Calculated properties

hexagonal gallium nitride, Fe_Ga-B_Ga associate, charge -1, spin 2, about C1 symmetry, nucleus: Ga with 4 N at 1.90 to 2.01 Å, 3.09 Å from the atom with the most spin by DD-PBE0 on HSE06 geometries → nuclear quadrupole coupling constant (NQCC) of gallium-69 -17.1 MHz, N↑ − N↓ in the atom's Voronoi cell 0.008 electrons
beta-Ga2O3 (C2/m), Ca on Ga's site next to Ti on Ga's site, charge +1, spin 1/2, on the Ga site with 6 O at a mean 2.00 Å and the Ga site with 6 O at a mean 2.00 Å, about C1 symmetry, nucleus: Ga with 6 O at 1.93 to 2.07 Å, 2.07 Å from the atom with the most spin by PBEsol on HSE06 geometries → nuclear quadrupole coupling constant (NQCC) of gallium-69 10.3 MHz, N↑ − N↓ in the atom's Voronoi cell -0.004 electrons